Simulation summary

[HSE06@PBE] lead gallium tantalum nitride Pb2GaTaN4 [P4mm], at 9 GPa: calculated band gap = 0.97 eV
[PBE+D4] BAl3Sb2As2 [Amm2]: calculated band gap = 0.00 eV
[HSE06@PBE] cadmium tin zinc oxide CdSnZnO3 [P4mm]: calculated band gap = 0.92 eV
[mBJ] SbSe2 [C2/c]: calculated band gap = 0.50 eV